Compound & Space group & System & Theory & Density of states within about 0.4 eV of the Fermi energy [states/eV per atom] & Spin polarization near the Fermi level [%] & Total spin moment ms of the cell [μB] & Highest spin magnetic moment among all atomic sites [μB] \\
\hline
TiAl2 & P63/mmc & Mn substituting for Ti, 1 in 12 & r²SCAN+rVV10 & 0.411 & 3.22 & 2.123 & 3.827 \\